Y3Bi2Te in P-3m1 was studied in r²SCAN+rVV10, where its crystallographic density Dx equals 7.39 g/cm3, its E_hull (compound itself excluded from the hull) equals 9 meV atom⁻¹, its cohesive energy per atom equals 4.74 eV/atom and its density of states at the Fermi level equals 0.31 per eV per atom.